First-principles data

compound & symmetry & case & theory & remark & result \\
\hline
rutile tungsten dioxide & - & - & DFT (PBE) & - & density of states within about 0.2 eV of the Fermi energy 0.294 states/eV per atom \\
tungsten carbide (WC) & P6₃mc & - & DFT (r2SCAN) & - & density of states within about 0.2 eV of the Fermi energy 0.393 states/eV per atom \\
Co2BeGa & Fm-3m & - & DFT-LDA & doubtful & density of states within about 0.2 eV of the Fermi energy 0.502 states/eV per atom \\
Ti₃Ta₂Ru₄Cu & P4mm & - & DFT (r2SCAN) & - & density of states within about 0.2 eV of the Fermi energy 0.396 states/eV per atom \\
HfCr₃N₄ & Cmmm & - & DFT (PBEsol) & - & density of states within about 0.2 eV of the Fermi energy 0.607 states/eV per atom; degree of spin polarisation around EF 45.98 %; maximum site-projected spin moment 2.521 μ_B \\
Zr3Ti3Hg2 & R32 & +2% biaxial strain in the (10-10) plane & vdW-DF-C09 & - & density of states within about 0.2 eV of the Fermi energy 0.768 states/eV per atom; E(ε) − E(0) 10.93 meV/atom; average in-plane stress (tensile positive) 4.192 GPa \\
La₈Te & P-62m & under biaxial strain of +4.5% in the (11-20) plane, other dimensions fixed & DFT (PBEsol) & - & density of states within about 0.2 eV of the Fermi energy 1.619 states/eV per atom; E(ε) − E(0) 28.80 meV/atom; average in-plane stress (tensile positive) 2.771 GPa \\
Hg₃AsBi & Cmme & - & AM05 & doubtful: it relaxed to a cell whose proportions differ from the given one's by over 8% & density of states within about 0.2 eV of the Fermi energy 0.313 states/eV per atom \\
Zr₃CN & R3c & (0001) biaxial strain, ε = +3.6% & DFT-LDA & - & density of states within about 0.2 eV of the Fermi energy 0.786 states/eV per atom; E(ε) − E(0) 45.03 meV/atom; average in-plane stress (tensile positive) 13.34 GPa \\
VReSe₄ & P-6m2 & in the MoReSe₄ lattice & PBE+D3(BJ) & - & density of states within about 0.2 eV of the Fermi energy 0.798 states/eV per atom; degree of spin polarisation around EF -7.57 %; maximum site-projected spin moment 0.614 μ_B \\
FeCo3PdNi3 & P-4m2 & - & r2SCAN+rVV10 & - & density of states within about 0.2 eV of the Fermi energy 0.869 states/eV per atom; degree of spin polarisation around EF -68.88 %; maximum site-projected spin moment 2.881 μ_B \\
IrMoO₅ & Amm2 & - & DFT-LDA & - & density of states within about 0.2 eV of the Fermi energy 0.260 states/eV per atom \\
SnCuO₂ & P4mm & - & r2SCAN+rVV10 & doubtful & density of states within about 0.2 eV of the Fermi energy 0.275 states/eV per atom \\
MnSnNSb & P3m1 & - & RPBE & doubtful & density of states within about 0.2 eV of the Fermi energy 0.266 states/eV per atom; degree of spin polarisation around EF 22.39 % \\
NbWS₄ & P-6m2 & - & DFT (PBE) & - & density of states within about 0.2 eV of the Fermi energy 0.414 states/eV per atom \\
Cd₂Bi₂Te₅ & P-3m1 & - & MS2 & doubtful & density of states within about 0.2 eV of the Fermi energy 0.087 states/eV per atom \\